Simulation summary

When SiH₃ on Cp-precovered Mo(110) (2.3 Cp/nm²) (slab cell with a surface area of 1.75 nm²) is calculated with rev-vdW-DF2, the closest Si(ads)–Mo(surf) contact is 2.49 angstrom, the closest H(ads)–Mo(surf) contact is 1.86 angstrom and the longest silicon-hydrogen bond length in the adsorbate is 1.74 angstrom.